According to rev-vdW-DF2//r2SCAN+rVV10, the reaction O-H* + HfCp(OMe)3 → O-Hf(C5H5)(OMe)2* + MeOH (HfCp(OMe)3 = (cyclopentadienyl)trimethoxohafnium) at a full inhibitor layer of acetic acid (bound by AcOH + OH* → C2H3O2* + H2O; 6.7 per nm²), less one molecule per cell, on amorphous HfO2 surface with an OH density of 6.7 nm⁻² (1.19 nm² cell) (remark: not checked against measurements; a spectator ligand has slipped on or left its metal; one patch of a glass that a learned potential made; other bonds change too) has an energy of the adsorbed products relative to the separated reactants of -0.09 eV.